Simulation summary

Crystal  Space group  experimental value  Theory  SOC-corrected r2SCAN band gap [eV]
Na3BaSr2As2P  Amm2  -  r2SCAN + spin-orbit coupling  1.58
ZrPdBi2O6  #5  -  r2SCAN + spin-orbit coupling  1.33
C10H13NO  #4  -  r2SCAN + spin-orbit coupling  4.16
SeF4  #19  -  r2SCAN + spin-orbit coupling  4.95
Al4ZnAs4Se  #160  -  r2SCAN + spin-orbit coupling  1.75
Y2SrS4  #62  band gap 3.1 eV (orthorhombic)  r2SCAN + spin-orbit coupling  2.23
RhGeTe  #14  -  r2SCAN + spin-orbit coupling  0.36
Li7SbO6  #146  -  r2SCAN + spin-orbit coupling  4.57
Fr3KSe2  P-4m2  -  r2SCAN + spin-orbit coupling  1.61
GaCuBr4  #112  -  r2SCAN + spin-orbit coupling  2.02
C4H5NO3  #19  -  r2SCAN + spin-orbit coupling  4.62
CHKN4O  #14  -  r2SCAN + spin-orbit coupling  3.99
RbHfSe3  C2/m  -  r2SCAN + spin-orbit coupling  0.30
PaCs2SI5  #107  -  r2SCAN + spin-orbit coupling  1.57
C20H24N2O10  #2  -  r2SCAN + spin-orbit coupling  2.47
Na3ReO6H2  #11  -  r2SCAN + spin-orbit coupling  3.16